Calculations on strontium yttrate (Pnma) with an optimally tuned hybrid (PBE-based, with a spin-orbit correction) yield a calculated lowest direct band gap minus fundamental band gap from the optimally tuned hybrid of 0.00 eV.

Calculations on Ba2ZnIn3 (Cm) with r²SCAN+rVV10, for the best-conducting or the mean polarisation (remark: above a zero of ε1 at 0.66 eV that is too damped to count) yield a lowest plasmon energy (best-conducting or mean polarization) of 10.34 eV.

Calculations on Bi2Ca (Cmcm) with DFT-r2SCAN yield a crystal density of 8.13 g/cm3, an E_hull (compound itself excluded from the hull) of 7 meV/atom, a cohesive energy of 2.84 eV atom⁻¹ and an electronic DOS g(E_F) of 0.29 per eV per atom.

With r²SCAN+rVV10, we obtain for BaZrAs2O8 (201) (C2/m) a surface energy γ of 0.72 J/m^2.

Calculations on GaLi3SiO5 (Pna2_1) (start: r²SCAN) with G₀W₀@r²SCAN yield a smallest direct quasiparticle gap from G0W0 on top of r2SCAN of 7.49 eV and a direct QP gap minus fundamental QP gap (G_0W_0 from r2SCAN) of 0.16 eV.

Calculations on VB2O4 (C2/c) with r²SCAN+U yield a modulus of rigidity (G) of 132 GPa and a modulus of elasticity of 325 GPa.

Calculations on Sn3SrS4 (Pm) with HSE06, with r²SCAN's spin-orbit correction yield a calculated photodiode band gap of 1.03 eV.

Calculations on AlZr3 (P6_3/mmc) with DFT-r2SCAN yield a bulk modulus B of 102 GPa.